DFT results

PBEsol gives randomly placed Cl atoms on W sites in W in Im-3m (12.0 per 100 lattice sites) (remark: the lattice partly rebuilt itself on relaxing) a typical dNN(Cl–Cl) of 2.83 Å, a typical interatomic distance from chlorine to the closest tungsten atom of 2.38 Å and a typical dNN(W–W) of 2.67 Å.